Q: What does r2SCAN+D3(BJ) give for a neutral Bi vacancy (site 1 of 2) in Ca8AuBi5 in I-4 (28-atom cell, from the pure elements)?
A: The formation energy E_f is 3.0 eV.

Q: What does WC give for neutral antisite zinc on the platinum sublattice (Zn(Pt)) (site 1 of 3) in tetragonal Sr₂Pt₄Zn₃Al in P-4m2 (40-atom cell, from the pure elements) (remark: doubtful: it includes the strain energy of another functional's geometry)?
A: The formation energy E_f is 1.2 eV.

Q: What does DFT-PBEsol give for neutral antisite indium on the arsenic sublattice (In(As)) in orthorhombic In₃P₂As in Pmm2 (24-atom cell, from the pure elements) (remark: doubtful)?
A: The formation energy E_f is 2.1 eV.

Q: What does DFT-r2SCAN give for a neutral potassium vacancy (V(K)) in monoclinic K₂TeBr₄I₂ in C2/m (36-atom cell, from the pure elements)?
A: The formation energy E_f is 4.6 eV.

Q: What does r2SCAN+rVV10 give for a neutral oxygen interstitial (Oᵢ) in monoclinic HCrO₂ in Cc (32-atom cell, from the pure elements)?
A: The formation energy E_f is 3.1 eV.

Q: What does r2SCAN+rVV10 give for a neutral F interstitial in CdFe2O4 in I41/amd (28-atom cell, from the pure elements)?
A: The formation energy E_f is -0.9 eV.

Q: What does LAK give for a neutral oxygen vacancy (V(O)) (site 1 of 3) in orthorhombic Ta₂O₅ in Pbam (28-atom cell, O-rich) (remark: doubtful: it includes the strain energy of another functional's geometry)?
A: The formation energy E_f is 6.2 eV.

Q: What does DFT-HSE06 give for neutral antisite hafnium on the palladium sublattice (Hf(Pd)) in tetragonal HfPd₂In in P4/mmm (32-atom cell, from the pure elements) (remark: doubtful: it includes the strain energy of another functional's geometry)?
A: The formation energy E_f is 2.0 eV.

Q: What does r2SCAN+SOC give for a neutral Te vacancy (site 4 of 4) in NbWTe4 in P-3m1 (48-atom cell, from the pure elements) (remark: doubtful: it includes the strain energy of another functional's geometry)?
A: The formation energy E_f is 1.7 eV.

Task: estimate the AM05 result for neutral antisite gold on the lanthanum sublattice (Au(La)) (7-fold site) in trigonal La₄Au₂Ag₃ in P-3m1 (36-atom cell, from the pure elements) (remark: doubtful: it includes the strain energy of another functional's geometry).
Answer: formation energy E_f 0.5 eV

Task: estimate the MS0 result for a neutral magnesium vacancy (V(Mg)) in monoclinic MgCoF₅ in C2/c (28-atom cell, from the pure elements) (remark: not the ground state; doubtful: it includes the strain energy of another functional's geometry).
Answer: formation energy E_f 11.3 eV

Task: estimate the DFT-r2SCAN result for neutral antisite titanium on the tantalum sublattice (Ti(Ta)) (3-fold site) in trigonal Ti₃Ta₃C₄Si₂ in P-3m1 (48-atom cell, from the pure elements).
Answer: formation energy E_f -0.8 eV